Calculated properties

| Formula | Case | Theory | Remark | Electrode ε$_2$ (lower principal value, matched to film, tensile +) [%] | Maximum principal strain of the electrode matched to the film (tensile positive) [%] |
|---|---|---|---|---|---|
| short-circuited TaC(111)/Hf$_{0.5}$Zr$_{0.5}$O$_2$(001)/TaC(111) capacitor with a polar Pca2_1 film and C-terminated electrodes | 8 cation planes thick, ordered alloy, rock-salt TaC strained to fit the film, single domain, polarization counted from cubic fluorite | r2SCAN+rVV10 | not checked against measurements | -4.1 | -3.8 |
| tetragonal (P4mm) BaTiO$_3$(001) sandwiched between short-circuited Au(001) electrodes | 16 cation planes thick, ending in TiO2 below and BaO above, fcc Au strained to fit the film, abrupt single-domain model | r2SCAN+rVV10 | not checked against measurements | -3.6 | -3.6 |
| short-circuited HfN(111)/Hf$_{0.5}$Zr$_{0.5}$O$_2$(001)/HfN(111) capacitor with a polar Pca2_1 film and Hf-terminated electrodes | 8 cation planes thick, ordered alloy, rock-salt HfN strained to fit the film, abrupt single-domain model, polarization counted from cubic fluorite | r2SCAN+rVV10 | not checked against measurements | -5.3 | -5.1 |
| a shorted capacitor of tetragonal (P42/nmc) Hf0.5Zr0.5O2 (100) between Si-ended CoSi2(001) electrodes | 8 cation planes thick, ordered alloy, clamped to the polar phase's lattice, pseudocubic indices, fourfold axis in the plane along the polar phase's long axis, fluorite-type CoSi2 strained to fit the film, abrupt single-domain model | r2SCAN+rVV10 | not checked against measurements | -5.1 | -1.2 |
| RuO$_2$/GaN/RuO$_2$ stack in short circuit ((0001)-oriented wurtzite film, O-terminated (101) electrodes) | 8 cation planes thick, rutile RuO2 strained to fit the film, single domain | r2SCAN+rVV10 | not checked against measurements | -5.2 | 1.1 |
| slab of hexagonal wurtzite Al$_{0.67}$Sc$_{0.33}$N(0001) in contact on both sides with the (0001) surface of short-circuited titanium electrodes | 8 cation planes thick, ordered alloy with zigzag chains of the rarer cation, hcp Ti strained to fit the film, single domain | r2SCAN+rVV10 | not checked against measurements | -3.7 | -3.2 |
| FE ZrO$_2$(111) (Pca2_1) between (111)-oriented aluminum plates with no voltage across them | 6 cation planes thick, fcc Al strained to fit the film, abrupt single-domain model, polarization counted from cubic fluorite | r2SCAN+rVV10 | not checked against measurements | -3.8 | -1.2 |
| a shorted capacitor of wurtzite ZnO (0001) between Ta-ended TaN(111) electrodes | 8 cation planes thick, rock-salt TaN strained to fit the film, single domain | r2SCAN+rVV10 | not checked against measurements | 4.0 | 4.0 |
| short-circuited SrMoO$_3$/BaTiO$_3$/SrMoO$_3$ (001) capacitor with a tetragonal P4mm film and MoO$_2$-terminated electrodes | 17 cation planes thick, ending in BaO, cubic perovskite SrMoO3 strained to fit the film, abrupt single-domain model | r2SCAN+rVV10 | not checked against measurements | -0.4 | -0.4 |
| a shorted capacitor of wurtzite Al0.75Sc0.25N (0001) between Mo(110) electrodes | 8 cation planes thick, ordered alloy with zigzag chains of the rarer cation, bcc Mo strained to fit the film, abrupt single-domain model | r2SCAN+rVV10 | not checked against measurements | -6.3 | -0.1 |
| MFM capacitor of tetragonal (P4mm) KNbO$_3$ (001) with its VN(001) top and bottom electrodes shorted | 17 cation planes thick, ending in KO, rock-salt VN strained to fit the film, abrupt single-domain model | r2SCAN+rVV10 | not checked against measurements | -3.1 | -3.1 |
| a shorted capacitor of wurtzite Ga0.67Sc0.33N (0001) between N-ended NbN(111) electrodes | 8 cation planes thick, ordered alloy with zigzag chains of the rarer cation, rock-salt NbN strained to fit the film, abrupt single-domain model | r2SCAN+rVV10 | not checked against measurements | 6.2 | 6.2 |